First-principles data

At the LDA (VWN) level, ScAuGe in P63mc shows a DOS within ~0.2 eV of EF of 0.317 states/eV per atom.
According to GGA-PBEsol, HfNbCu in P4/nmm (in the unit cell of HfMoCu) has a DOS within ~0.2 eV of EF of 0.747 states/eV per atom.
At the GGA-PBEsol level, Hf2Zr3Rh in R-3m (in the unit cell of Hf2Ti3Rh) shows a DOS within ~0.2 eV of EF of 0.939 states/eV per atom, a directionally averaged bare plasma frequency of 3.874 eV, an ab-plane unscreened plasma frequency of 3.666 eV, an ωp ∥ c of 4.260 eV, a ⟨ρλ⟩ (orientational average) of 12.89 10⁻¹⁶ Ω m² and an ab-plane ρ × λ of 14.07 10⁻¹⁶ Ω m².
According to r2SCAN meta-GGA, In2SbS in P4/mmm has a DOS within ~0.2 eV of EF of 0.306 states/eV per atom.
According to AM05, SnCSi in P-3m1 has a DOS within ~0.2 eV of EF of 0.131 states/eV per atom.
According to DFT-LDA, SbAlNP in P2221 (in the unit cell of GaAlNP) has a DOS within ~0.2 eV of EF of 0.164 states/eV per atom.
At the r2SCAN meta-GGA level, InPbTe in R-3m shows a DOS within ~0.2 eV of EF of 0.163 states/eV per atom.
At the r2SCAN+D3(BJ) level, WV2S5Te in Cm shows a DOS within ~0.2 eV of EF of 0.321 states/eV per atom, a near-EF spin polarization of -30.86 % and a maximum spin magnetic moment on a single atom of 0.889 μ_B.
According to DFT-LDA, TaCu3 in P-6m2 has a DOS within ~0.2 eV of EF of 0.518 states/eV per atom and a ⟨vF⟩ of 5.491 10⁵ m/s.
According to HISS, Ti3ReAu2 in P4/mmm has a DOS within ~0.2 eV of EF of 0.348 states/eV per atom, a near-EF spin polarization of -6.54 % and a maximum spin magnetic moment on a single atom of 1.044 μ_B.
According to WC, CaMgAu2Sn in I-4m2 (on the lattice of SrMgAu2Sn) has a DOS within ~0.2 eV of EF of 0.529 states/eV per atom.
According to OFR2, HfTaNb2N4 in P4mm has a DOS within ~0.2 eV of EF of 0.421 states/eV per atom.
According to rSCAN, SrZnSi in I41md has a DOS within ~0.2 eV of EF of 0.422 states/eV per atom.
At the rev-vdW-DF2 level, VWCN in P3m1 shows a DOS within ~0.2 eV of EF of 0.219 states/eV per atom and a ⟨vF⟩ of 2.682 10⁵ m/s.
At the r2SCAN meta-GGA level, NbNi2 in Cmcm (+1.6% biaxial strain in the (001) plane, other dimensions held) shows a DOS within ~0.2 eV of EF of 0.584 states/eV per atom, an E_strain of 10.24 meV per atom and an avg. in-plane stress (+ = tension) of 7.507 GPa.
According to HISS, Ti2CuPdAl2 in C2/m (in the unit cell of Zr2CuPdAl2) has a DOS within ~0.2 eV of EF of 0.384 states/eV per atom, a near-EF spin polarization of 8.95 % and a maximum spin magnetic moment on a single atom of 1.575 μ_B.
At the vdW-DF-cx level, Zr3Sc2Zn in P4/mmm shows a DOS within ~0.2 eV of EF of 1.119 states/eV per atom.
At the HSE06 hybrid DFT level, CaAuSb in P63mc (ε = +2.4% along [1-100], all other strain components zero) shows a DOS within ~0.2 eV of EF of 0.017 states/eV per atom, an E_strain of 5.870 meV per atom and an applied uniaxial stress (σ > 0 for tension) of 3.026 GPa.
According to optPBE-vdW, Mo2CuRh in I4/mmm (in the unit cell of Mo2IrRh) has a DOS within ~0.2 eV of EF of 1.353 states/eV per atom and a ⟨vF⟩ of 2.793 10⁵ m/s.
At the DFT-LDA level, HfZrMoRh in P4mm (at 6 GPa) shows a DOS within ~0.2 eV of EF of 0.808 states/eV per atom and a ⟨vF⟩ of 3.458 10⁵ m/s.
At the TM level, hexagonal Sb2Te (uniaxially strained by +1.6% along [1-100]) shows a DOS within ~0.2 eV of EF of 0.071 states/eV per atom.
According to r2SCAN meta-GGA, Sr3InO in Pm-3m has a DOS within ~0.2 eV of EF of 0.830 states/eV per atom, a directionally averaged bare plasma frequency of 3.087 eV and a ⟨ρλ⟩ (orientational average) of 21.86 10⁻¹⁶ Ω m².
According to GGA-PBEsol, Ru3Zn in P-6m2 has a DOS within ~0.2 eV of EF of 0.576 states/eV per atom, a ⟨vF⟩ of 5.052 10⁵ m/s, a Hill-averaged shear modulus GH of 146.5 GPa, an E_Hill of 370.5 GPa, an elastic tensor component C11 of 514.0 GPa and an elastic tensor component C12 of 157.4 GPa.
At the HSE06 hybrid DFT level, Ga4NP2Bi in R3m shows a DOS within ~0.2 eV of EF of 0.149 states/eV per atom.